DFT results

According to DFT-PBEsol, a (101) slab of FeCo4Ga5 in P4/mmm (11.1 Å thick layer) has a mean nearest-neighbour distance of 2.413 Å, a slab thickness between the outermost nuclei of 10.51 Å and a minimum interatomic distance of 2.348 Å.